AM05 run on Li₂PbGeS₂Se₂ (No. 3) finished: hole mass (harmonic mean over directions) = 0.564 m_e
r²SCAN run on Li3Al2GaO6 (C2/m) finished: hole mass (harmonic mean over directions) = 1.353 m_e
r²SCAN run on Sr₆S₅Se (No. 12) finished: hole mass (harmonic mean over directions) = 0.552 m_e
HISS run on Li₂MnTeO₆ (No. 5) (remark: doubtful) finished: hole mass (harmonic mean over directions) = 3.148 m_e
optB88-vdW run on Tl₄Ga₄S₆TeSe (No. 8) (remark: doubtful) finished: hole mass (harmonic mean over directions) = 1.054 m_e
r2SCAN+D3(BJ) run on MgV₂O₅ (No. 63) (remark: doubtful) finished: hole mass (harmonic mean over directions) = 5.393 m_e
r²SCAN run on Cs₃KRb₂S₆ (No. 44) (remark: doubtful) finished: hole mass (harmonic mean over directions) = 3.140 m_e
GGA-PBEsol run on ordered Li₂Te₀.₇₅S₀.₂₅ (No. 221) finished: hole mass (harmonic mean over directions) = 0.485 m_e, shear modulus (Hill average) = 21.61 GPa, Young's modulus (Hill average) = 52.28 GPa, highest zone-centre vibration of the computed cell = 434.7 cm⁻¹, energy of mixing from Li2S and Li2Te in the Fm-3m structure = 27.15 meV/atom, Poisson's ratio (Hill average) = 0.210
OFR2 run on double perovskite LiLa₂NbO₆ (remark: doubtful) finished: hole mass (harmonic mean over directions) = 2.512 m_e
HSE run on NaLiTiF₆ (No. 149) (remark: doubtful) finished: hole mass (harmonic mean over directions) = 3.110 m_e
SCAN+rVV10 run on In₃GaAl₂AsP₅ (No. 8) finished: hole mass (harmonic mean over directions) = 0.239 m_e
r²SCAN run on InAl₄As₄Sb (No. 160) finished: hole mass (harmonic mean over directions) = 0.265 m_e
GGA-PBEsol run on RbCl₃ (No. 2) (remark: doubtful) finished: hole mass (harmonic mean over directions) = 2.734 m_e
r²SCAN run on Zn₂AlGa₃Se₈ (No. 166) finished: hole mass (harmonic mean over directions) = 0.569 m_e, shear modulus (Hill average) = 32.99 GPa, Young's modulus (Hill average) = 86.24 GPa, highest zone-centre vibration of the computed cell = 325.6 cm⁻¹, energy of mixing from ZnGa2Se4 and ZnAl2Se4 in the Fd-3m structure = 0.643 meV/atom, Poisson's ratio (Hill average) = 0.307
DFT-LDA run on CdMn2Br6 (P-31m) (remark: doubtful) finished: hole mass (harmonic mean over directions) = 1.012 m_e
GGA-PBEsol run on Rb2K2Mg4Bi3Sb (I4mm) (remark: doubtful) finished: hole mass (harmonic mean over directions) = 0.435 m_e
vdW-DF-cx run on aluminium arsenate (No. 65) finished: hole mass (harmonic mean over directions) = 1.241 m_e
HSE run on Sn₂NiF₆ (No. 147) finished: hole mass (harmonic mean over directions) = 3.881 m_e, largest spin moment on one atom = 1.794 μB
r²SCAN run on PbGeO₄ (No. 30) (remark: doubtful) finished: hole mass (harmonic mean over directions) = 2.270 m_e
DFT-LDA run on LaNiO6I (P312) (remark: doubtful) finished: hole mass (harmonic mean over directions) = 6.771 m_e
r2SCAN+rVV10 run on Tl₂ZrBr₆ (No. 148) finished: hole mass (harmonic mean over directions) = 1.422 m_e
rev-vdW-DF2 run on Ba₂Bi₃SbO₈ (No. 8) finished: hole mass (harmonic mean over directions) = 1.291 m_e, energy of mixing from BaBi2O4 and BaSb2O4 in the C2/m structure = 0.354 meV/atom
optB88-vdW run on ordered WS₁.₅Se₀.₅ (No. 8), 2D sheet, 1 monolayer finished: hole mass (harmonic mean over directions) = 0.445 m_e
r2SCAN+D4 run on La₄Cs₄Se₃STe₄ (No. 160) finished: hole mass (harmonic mean over directions) = 0.635 m_e, energy of mixing from LaCsSeTe and LaCsSTe in the R3m structure = 1.032 meV/atom